Simulation summary

With r2SCAN+rVV10, we obtain for SiH₃ adsorbed on the clean Co(0001) surface (non-dissociative adsorption, θ = 1.19 nm⁻²) a shortest Si-Co bond length between adsorbate and surface of 2.25 angstrom, a shortest H-Co bond length between adsorbate and surface of 1.63 angstrom and a largest change in d(Si–H) from the free to the adsorbed molecule of 0.206 angstrom.

With PBEsol (partly with r2SCAN force constants) + T-matrix and Boltzmann transport, we obtain for a Ge-for-B substitution (GeB) in cubic BAs [F4̄3m] (charge +1, defect conc. 1E20 cm-3, w/o free-carrier scattering) (remark: the same calculation in r2SCAN missed its lab check on dopants that give free carriers; from a small supercell, whose images affect the defect strongly) a drop in κ_lat at T = 300 K of 85 % and a Δ(1/κ) at 300 K of 4.4 m K/kW.

Calculations on an O atom (bonded to 1 In, 1 Ga and 1 Zn; 2.86 Å from the defect) at an O vacancy holding one H (charge +1; as H on metal; the missing O was bonded to 2 Ga and 1 Zn; nearest metals Ga at 1.7 Å, Zn at 1.8 Å, Ga at 2.1 Å, Zn at 3.6 Å and In at 3.6 Å) in amorphous InGaZnO4 (cooled at 3 K/ps) with r2SCAN meta-GGA (remark: such values missed their lab check; a learned potential made the glass; includes a lasting rearrangement of the glass) yield a ¹⁷O quadrupole coupling constant (C_Q) of 5.25 MHz and an asymmetry parameter of the nuclear quadrupole interaction of 0.15.

Calculations on CH3N(CH3)CH2CHNCH3 adsorbed on Si-terminated CoSi2(111) with r2SCAN+rVV10//rev-vdW-DF2 (remark: the same calculation in rev-vdW-DF2 missed its lab check on binding energies) yield a harmonic ΔG_ads at 200 °C, 10 Pa of -0.86 eV, a harmonic ΔG_ads at 300 °C, 10 Pa of -0.54 eV and a harmonic ΔG_ads at 400 °C, 10 Pa of -0.22 eV.

Calculations on Ge solute atom in the [001]-tilt Σ5 (210) symmetric grain boundary of bcc Mo (A = 0.89 nm² per solute) with DFT (PBEsol) (remark: only its sign in r2SCAN was checked against measurements) yield a free-surface minus interface segregation energy per solute atom (Rice-Wang, negative = embrittling), with the solute at its as-cleaved surface site of -1.23 eV.

Calculations on a missing N atom (VN) in GaN (overall spin moment 0 μB when the defect charge is +3, 1 μB when it is +2) with HISS (remark: one charge is never the lowest (negative U); this method missed its lab check) yield a (3+/2+) triple donor level above the valence band of 0.93 eV and a (3+/2+) triple donor level below the conduction band of 3.13 eV.

With LAK on r2SCAN geometries, we obtain for a Zn atom (with a share of the trapped electrons; neighbours O at 1.91, 1.98 and 2.08 Å; nearest metal Zn at 2.61 Å; 4.59 Å from the defect) at interstitial H (charge -1; as a hydroxyl; nearest metals In at 2.5 Å, In at 2.6 Å, Zn at 2.6 Å, Zn at 2.8 Å and In at 2.9 Å) in amorphous InGaZnO_x (In/Ga/Zn molar ratio 1/1/2) (remark: such values missed their lab check; a learned potential made the glass; metals trap two of the electrons, and in HSE06 such forms are almost never as stable as charge +1) a ⁶⁷Zn C_Q of 21.3 MHz and an asymmetry parameter of the nuclear quadrupole interaction of 0.31.

Calculations on (Lu, Ta) co-doped monoclinic HfO₂ (P21/c) with 3.12% Lu and 3.12% Ta on the cation sites (zero stress, one Hf₃₀LuTaO₆₄ special quasirandom structure (SQS)) with DFT-LDA (remark: not checked against measurements) yield a pseudocubic lattice parameter, shortest axis of 5.050 angstrom, an intermediate axis length of the pseudocubic unit cell of 5.143 angstrom and a largest pseudocubic lattice parameter of 5.214 angstrom.

With LAK + Boltzmann transport with a constant mean free path, we obtain for BaMgGe [P4/nmm] (r2SCAN-relaxed structure) (remark: the same calculation in r2SCAN missed its lab check; its Fermi surface is small, so slight doping could change this greatly; the mean Hall coefficient's sign depends on the scattering that is assumed; so anisotropic that a polycrystal's value can lie far from the mean) an ordinary RH at 295 K (H ∥ a, low-field limit, negative if electron-like) of -2.90 ×10⁻¹⁰ m³/C, a normal Hall coefficient at 295 K in a weak magnetic field parallel to c (negative for n-type conduction) of 27.9 ×10⁻¹⁰ m³/C and an orientation-averaged normal Hall coefficient at 295 K (low field, negative for n-type conduction) of 7.37 ×10⁻¹⁰ m³/C.

With r2SCAN meta-GGA, we obtain for the Σ5 (430)/(100)[001] asymmetric tilt grain boundary in CsCl-type IrAl a largest cavity radius, center to nearest nucleus of 2.19 angstrom.

With r2SCAN on r2SCAN+rVV10 geometries, we obtain for an S atom (bonded to H and C, and to Ti of the surface) of intact adsorbed MeSH on clean TiN(100) (coverage 0.86 × 10¹⁴ cm⁻²) a net Bader charge of the sulfur atom in the ground state of -0.01 e, a Bader charge of S with the core hole (hole charge included) of -0.18 e and an adsorbate Bader electron gain in the core-hole state (overstates charge transfer) of 0.89.

Calculations on the removal of one surface atom as CuI2(g) on I-covered Cu(110) at a coverage of 11.2 I atoms/nm², starting from the clean surface (in-plane supercell area: 0.72 nm2) with r2SCAN+rVV10 (remark: not checked against measurements; a rebuilt layer, which a real surface needn't reach; an upper bound) yield an E_rem, lowest value among the sites found, any ligands sourced from the surface of 2.07 eV.

Calculations on Al on La's site in hexagonal La2O3 [P-3m1] (in its lowest form at each charge) with r2SCAN meta-GGA (remark: the supercell may bias an open shell's anisotropy; unreliable, as a carrier is only weakly bound; not checked against measurements) yield a strain derivative of the defect formation energy, dE_f/dε, for biaxial tension in the (001) plane, q = -1, EF at the VBM of 143 meV/%, a strain derivative of the defect formation energy for uniaxial stress along [100] (tensile strain positive), charge state -1, EF at the VBM, minimum over defect orientations of 18 meV/% and a strain coefficient of the formation energy (tension positive) for uniaxial loading along [100] with free lateral relaxation, most positive over orientations, charge -1, Fermi level at EV of 32 meV/%.

Calculations on the reaction Si-H* + MoCl5 → Si-Cl* + MoHCl4 at a full inhibitor layer of butylphosphonic acid (bound by BuPO3H2 + H* → PC4H10O3* + H2; 5.1 per nm²), less one molecule per cell, on Si(100)-(2×1), with one H on each dimer atom (1.18 nm² cell, gas at 10 Pa) with transition-state theory on HSE06-D3(BJ)//r2SCAN+rVV10 (remark: not checked against measurements; a structure isn't fully relaxed; from a constrained structure, not a true saddle; its electronic state is in doubt; with estimated vibrations) yield a log10(net TOF / s⁻¹) at 250 °C, without competing reactions of -13.9, a log10(net TOF / s⁻¹) at 400 °C, without competing reactions of -10.9 and a log10(net TOF / s⁻¹) at 550 °C, without competing reactions of -9.0.

With ωB97M-V//ωB97X-D3(BJ), we obtain for the gas-phase dissociative electron attachment e⁻ + MgH(tBu) → MgH⁻ + tBu (remark: not checked against measurements) an Eth (thermochemical, 0 K) of 1.25 eV.

With r2SCAN + transition-state theory, we obtain for a-In-Ga-O (In:Ga = 2:1) containing an H_i defect (N = 180 atoms, sample 7) (remark: a learned potential made the glass; not checked against measurements) a H/D diffusivity ratio, DH/DD, at 100 °C of 1.6, a H/D diffusivity ratio, DH/DD, at 200 °C of 1.6, a H/D diffusivity ratio, DH/DD, at 300 °C of 1.6 and a H/D diffusivity ratio, DH/DD, at 400 °C of 1.6.